Simulation summary

Within r2SCAN, LaMgRh2 (space group P4/mmm) is found to have a states at the Fermi level of 0.31 per eV per atom.

Ca3Cu3Zn (space group C2/m) was studied in r2SCAN, where its electrons per atom (filled shells, Cu 3d) equals 9.9, its band centre from the Fermi level (filled shells, Cu 3d) equals -3.06 eV, its electrons per atom (filled shells, Zn 3d) equals 10 and its band centre from the Fermi level (filled shells, Zn 3d) equals -7.44 eV.

CaTa4N6 (space group Cmcm) was studied in r2SCAN, where its colour CIELAB (L*) equals 75, its colour CIELAB (a*) equals 3, its colour CIELAB (b*) equals 18 and its colour CIELAB (C*) equals 19.

Within r2SCAN, Sr2Rh2Sb (space group C2/c) is found to have a field gradient Vzz (Sb) of -3.52 ×10²¹ V/m², a field gradient's asymmetry (Sb) of 0.91, a quadrupole coupling size (Sb) of 46.2 MHz and a highest NQR line (Sb) of 12.4 MHz.

YRh6Ge3Si (space group P-6m2) was studied in r2SCAN, where its volume equals 15.1 Å³ per atom.

Ba2InAlSe5 (space group Cmc21) was studied in r2SCAN+rVV10, where its elastic constant (C11) equals 88.7 GPa, its elastic constant (C12) equals 36.6 GPa, its elastic constant (C13) equals 28.5 GPa, its elastic constant (C22) equals 41.2 GPa, its elastic constant (C23) equals 36.2 GPa and its elastic constant (C33) equals 61.8 GPa.

Within r2SCAN, Li2PaPuO6 (space group R-3) is found to have a calculated band gap of 1.29 eV.

BaAg2GeSeS3 (space group Cm) was studied in r2SCAN+rVV10, where its mean electron mass equals 0.22 electron masses.

Within r2SCAN, SrMg2Au2Ge2 (space group R-3m) is found to have a nearest neighbours (Au–Ge) of 2.59 Å, a nearest neighbours (Mg–Au) of 2.75 Å and a nearest neighbours (Sr–Ge) of 3.31 Å.

La2MnPt4Sn3 (space group P-4m2) was studied in r2SCAN, where its nearest neighbours (Pt–Sn) equals 2.60 Å, its nearest neighbours (Mn–Pt) equals 2.64 Å and its nearest neighbours (La–Sn) equals 3.46 Å.

Hf2Rh5Al (space group Pbam) was studied in r2SCAN, where its states at Fermi level with spin-orbit coupling equals 0.54 per eV per atom and its cohesive energy with spin-orbit coupling equals 6.25 eV/atom.

LaPdZn3 (space group Cmcm) was studied in r2SCAN, where its reflectance (450 nm) equals 59 %, its reflectance (550 nm) equals 66 %, its reflectance (633 nm) equals 65 % and its reflectance (650 nm) equals 65 %.